First-principles data

compound, symmetry, system, theory, result
Pd2Cu13, P-1, "Ag_Pd, 1 in 4", GGA-PBEsol, substitutional energy 0.69 eV
BaGaBO3F2, P6_3/m, "Cd_Ga, 1 in 6", OFR2, M_tot per cell 1 Bohr magnetons; maximum local spin moment 0.170 Bohr magnetons